DFT results

ordered Mg₀.₂₅Hg₀.₇₅Se (Pm, #6) by r2SCAN → density 6.793 g/cm³, mean distance to the nearest neighbour 2.629 Å, lattice constant a 7.080 Å, lattice constant b 4.348 Å, lattice constant c 7.479 Å, β of the conventional cell 90.02 °
FeSnF4 (Cmmm) by PBE → density 4.359 g/cm³, mean distance to the nearest neighbour 2.121 Å, lattice constant a 7.305 Å, lattice constant b 7.387 Å, lattice constant c 3.538 Å, mean distance from the Sn site to its 6 nearest neighbours 2.425 Å
YSc2AlN4 (I-4m2) by r2SCAN → density 4.646 g/cm³, mean distance to the nearest neighbour 2.178 Å
CSi₅ (C2/m, #12) by PBEsol → density 2.568 g/cm³, mean distance to the nearest neighbour 2.065 Å, lattice constant a 15.70 Å, lattice constant b 3.555 Å, lattice constant c 7.252 Å, β of the conventional cell 103.1 °
ordered Hf₀.₅Zr₀.₅S₂ (P4̄m2, #115) by PBEsol → density 5.552 g/cm³, mean distance to the nearest neighbour 2.524 Å, lattice constant a 4.347 Å, lattice constant c 6.299 Å, mean distance from the S site to its 2 nearest neighbours 2.524 Å
SnPb4S4Se (R3m) by rev-vdW-DF2 → density 7.191 g/cm³, mean distance to the nearest neighbour 2.972 Å, lattice constant a 4.225 Å, lattice constant c 51.74 Å
ZrGe3O8 (C2/m) by PBEsol → density 5.909 g/cm³, mean distance to the nearest neighbour 1.914 Å, lattice constant a 8.989 Å, lattice constant b 6.019 Å, lattice constant c 4.543 Å, β of the conventional cell 91.27 °
ordered Ga₀.₅Al₀.₅BSb₂ (Pmm2, #25) by rev-vdW-DF2 → density 5.278 g/cm³, mean distance to the nearest neighbour 2.508 Å, lattice constant a 3.697 Å, lattice constant b 5.362 Å, lattice constant c 9.606 Å, mean distance from the Sb site to its 3 nearest neighbours 2.559 Å
ordered AlP₀.₅Sb₀.₅ (P3m1, #156) by PBEsol → density 3.490 g/cm³, mean distance to the nearest neighbour 2.452 Å, lattice constant a 4.095 Å, lattice constant c 6.773 Å, mean distance from the Al site to its 4 nearest neighbours 2.524 Å
V₂YCsO₆ (P4/mmm, #123) by PBE → density 5.832 g/cm³, mean distance to the nearest neighbour 2.088 Å, lattice constant a 3.959 Å, lattice constant c 7.623 Å, mean distance from the V site to its 6 nearest neighbours 1.966 Å
AlCo₈Mo₃ (R3m, #160) by PBE → density 9.026 g/cm³, mean distance to the nearest neighbour 2.452 Å, lattice constant a 4.677 Å, lattice constant c 22.91 Å, mean distance from the Mo site to its 16 nearest neighbours 2.771 Å
SnZrCa₂O₆ (P4/mmm, #123) by PBE → density 4.640 g/cm³, mean distance to the nearest neighbour 2.207 Å, lattice constant a 4.115 Å, lattice constant c 8.161 Å, mean distance from the Ca site to its 12 nearest neighbours 2.902 Å
CsCl-type PdMg, +3% [001] uniaxial strain by r2SCAN → density 6.962 g/cm³, mean distance to the nearest neighbour 2.727 Å, shortest distance from Pd to its first shell of neighbours 2.727 Å, longest distance from Pd to its first shell of neighbours 2.727 Å, mean transverse strain -1.800 %
Al₂GaSc₂Sb₅ (Imm2, #44) by PBEsol → density 4.381 g/cm³, mean distance to the nearest neighbour 2.694 Å, lattice constant a 4.380 Å, lattice constant b 23.04 Å, lattice constant c 6.177 Å, mean distance from the Sb site to its 4 nearest neighbours 2.733 Å
ZrCaK₂O₄ (F4̄3m, #216) by PBE → density 2.110 g/cm³, mean distance to the nearest neighbour 2.478 Å, lattice constant a 9.513 Å, mean distance from the Ca site to its 4 nearest neighbours 2.166 Å
VTaS₅ (I4mm, #107) by PBEsol → density 2.997 g/cm³, mean distance to the nearest neighbour 2.215 Å, lattice constant a 6.259 Å, lattice constant c 11.10 Å, mean distance from the V site to its 5 nearest neighbours 2.218 Å
Co₂Nb (Fd3̄m, #227) by PBEsol → density 9.541 g/cm³, mean distance to the nearest neighbour 2.485 Å, lattice constant a 6.645 Å, mean distance from the Nb site to its 16 nearest neighbours 2.786 Å [experimental value: a = 6.74 Å (Cu2Mg type (C15))]
Ba2SbTaO6 (P4/mmm) by PBE → density 7.189 g/cm³, mean distance to the nearest neighbour 2.248 Å, lattice constant a 4.241 Å, lattice constant c 8.648 Å, mean distance from the Sb site to its 6 nearest neighbours 2.204 Å
SnTiSr₂O₆ (P4/mmm, #123) by LDA → density 5.907 g/cm³, mean distance to the nearest neighbour 2.104 Å, lattice constant a 3.953 Å, lattice constant c 7.875 Å, mean distance from the Ti site to its 6 nearest neighbours 1.950 Å
Pt₃Co₃Fe₂ (P4̄m2, #115) by PBE → density 13.83 g/cm³, mean distance to the nearest neighbour 2.606 Å, lattice constant a 3.743 Å, lattice constant c 7.492 Å, mean distance from the Pt site to its 12 nearest neighbours 2.660 Å
L12 NiFe₃ by PBE → density 8.082 g/cm³, mean distance to the nearest neighbour 2.542 Å, lattice constant a 3.596 Å, mean distance from the Ni site to its 12 nearest neighbours 2.542 Å
TiCSi₂O₈ (C2, #5) by PBE → density 2.630 g/cm³, mean distance to the nearest neighbour 1.548 Å, lattice constant a 6.733 Å, lattice constant b 6.683 Å, lattice constant c 6.849 Å, β of the conventional cell 90.36 °
ordered TiS₀.₇₅Se₁.₂₅ (P3m1, #156) by rev-vdW-DF2 → density 4.611 g/cm³, mean distance to the nearest neighbour 2.485 Å, lattice constant a 3.464 Å, lattice constant c 23.65 Å, mean distance from the Ti site to its 6 nearest neighbours 2.505 Å
hexagonal ZrP (P6₃/mmc, #194) by PBEsol → density 5.599 g/cm³, mean distance to the nearest neighbour 2.595 Å, lattice constant a 3.661 Å, lattice constant c 12.49 Å, mean distance from the P site to its 6 nearest neighbours 2.629 Å [experimental value: density 5.57 g/cm³ (β, X-ray), a = 3.684, c = 12.554 Å (β, TiP type, hexagonal)]